{"formula": "gas-phase dissociative ionization e⁻ + Ge(OH)(acac) → Ge(acac)⁺ + OH + 2 e⁻", "case": "acac: acetylacetonato", "xc": "ωB97M-V//ωB97X-D3(BJ)", "remark": "not checked against measurements", "thermochemical threshold at 0 K [eV]": 9.82}
{"formula": "amorphous TiO2 with 4.1 OH per nm²", "case": "reaction O-H* + TiCl4 → O-TiCl3* + HCl at a full inhibitor layer of butanethiol (bound by BuSH + OH* → C4H9S* + H2O; 2.7 per nm²), 1.46 nm² cell", "xc": "optB88-vdW//r2SCAN+rVV10", "remark": "not checked against measurements; one patch of a glass that a learned potential made; the separated products may be too high", "reaction energy from the separated reactants to the separated products [eV]": -0.46}